First-principles data

orthorhombic Fr3RbCu3Ag (space group Fmmm) | PBEsol | E_form: 0.6 eV/atom
TaMo2 (space group Fd-3m) | r²SCAN | E_form: 0.0 eV/atom
monoclinic HfZrMoO6 (space group Cm) | r²SCAN | E_form: -3.2 eV/atom
cubic ScCu5 (space group F-43m) | HSE06 | E_form: -0.2 eV/atom